Calculated properties

Q: What does r2SCAN ΔSCF give for a Ta atom (bonded to 5 N at 2.22 to 2.28 Å; 1.8 Å from the defect's centre; 4.4 Å into the electrode from the electrode's outer plane) at an N vacancy (4.4 Å into the electrode from the electrode's outer plane) in a stack of TaN(001)/a-Al2O3/TaN(001) MIM structure with 4.8 added oxygen atoms per nm² (remark: atoms' shifts narrowly missed their lab check; one small model of the interface; the stack has a lower, rebuilt form)?
A: The Ta 4f BE shift vs. the same atom without the defect is -0.69 eV.

Q: What does PBEsol ΔSCF on r2SCAN geometries give for a Ta atom (bonded to 5 N at 2.21 to 2.26 Å and 1 Ta at 2.87 Å; 3.0 Å from the defect's centre; 2.1 Å into the electrode from the electrode's outer plane) at O on N's site (0.9 Å outside the electrode's outer plane) in a stack of amorphous HfO2 between TaN(001) electrodes with 4.8 more O per nm² (remark: atoms' shifts narrowly missed their lab check; one small model of the interface; the stack has a lower, rebuilt form)?
A: The Ta 4f BE shift vs. the same atom without the defect is -0.26 eV, the Ta 4f core-level shift in the initial-state approximation, with respect to the same atom in the absence of the defect is -0.27 eV and the contribution of final-state screening to the tantalum 4f XPS shift compared with the same atom without the defect is 0.01 eV.